First-principles data

At the optB88-vdW level, ordered Hf₀.₅Zr₀.₅Cl₄ (space group P2, No. 3) shows a Hill shear modulus of 8.86 GPa, an isotropic Young's modulus in the Voigt–Reuss–Hill (VRH) scheme of 22.64 GPa, a maximum zone-centre phonon frequency ω_max of the modelled cell of 396.6 cm^-1 and an energy of mixing ΔE_mix (reference states: HfCl₄ and ZrCl₄, both in space group P2/c) of -0.156 meV per atom.
At the PBE level, the (010) surface of TiTa (space group Cmmm, No. 65) (9.3 Å thick film) shows a mean distance to the closest neighbouring atom of 2.735 Å, a distance between the top and bottom atomic planes of the slab of 6.822 Å and a shortest interatomic contact of 2.729 Å.